r2SCAN+D3(BJ)-ATM run on BaSn2O3 (C2/c, #15) (remark: doubtful) finished: electron effective mass m* = 0.59 mₑ
HSE06 hybrid DFT run on NaKZnS2 (P3m1) finished: electron effective mass m* = 0.19 mₑ
r2SCAN meta-GGA run on Cs3KAg2As2 (Pm, #6) finished: electron effective mass m* = 0.42 mₑ
HSE06 hybrid DFT run on Ac4Se3STe2 (Cm, #8) (remark: doubtful) finished: electron effective mass m* = 0.41 mₑ
r2SCAN+rVV10 run on Ba5Se4Te (I4/m, #87) (remark: doubtful) finished: electron effective mass m* = 0.41 mₑ
HSE06 hybrid DFT run on BePb3Sn2Te6 (C2/m, #12) (remark: doubtful) finished: electron effective mass m* = 0.17 mₑ
r2SCAN+SOC run on Na4AlInI6 (C2/m) (remark: doubtful) finished: electron effective mass m* = 0.33 mₑ
r2SCAN+rVV10 run on K2NaLiZn2O4 (Cm, #8) finished: electron effective mass m* = 0.36 mₑ
PBEsol+D3 run on In6Te3SeS2 (P1, #1) finished: electron effective mass m* = 0.19 mₑ
r2SCAN meta-GGA run on LaAgCdAs2 (P3m1) finished: electron effective mass m* = 0.16 mₑ
HSE06 hybrid DFT run on Cu4Sn2S2TeSe3 (P1) finished: electron effective mass m* = 0.09 mₑ
optB86b-vdW run on MgCdF4 (I41md, #109) finished: electron effective mass m* = 0.51 mₑ
DFT (PBEsol) run on SrCaPCl (P3m1) finished: electron effective mass m* = 0.70 mₑ
vdW-DF2 run on Bi2VSbO8 (I-4) finished: electron effective mass m* = 1.37 mₑ
PBEsol+U run on YCuSe2 (R-3m, #166) finished: electron effective mass m* = 0.64 mₑ
r2SCAN meta-GGA run on MgIn2S4 (P-42m, #111) finished: electron effective mass m* = 0.23 mₑ
r2SCAN meta-GGA run on YTaN2O (Ima2, #46) finished: electron effective mass m* = 0.54 mₑ
MS0 run on CdBe3STe3 (R3m, #160) finished: electron effective mass m* = 0.28 mₑ
rVV10 run on SrOBr (C2/m, #12) (remark: doubtful) finished: electron effective mass m* = 1.66 mₑ
HSE12 run on BeCd3TeS3 (R3m, #160) finished: electron effective mass m* = 0.21 mₑ
MS-B86bl run on ZnGa2STe2Se (P1) finished: electron effective mass m* = 0.24 mₑ
HSE06 hybrid DFT run on Ca2Al3InO8 (Pm) finished: electron effective mass m* = 0.43 mₑ
BLYP run on BNbO4 (F-43m) (remark: doubtful) finished: electron effective mass m* = 2.79 mₑ
r2SCAN meta-GGA run on Be2PN3 (Cmc21) finished: electron effective mass m* = 0.56 mₑ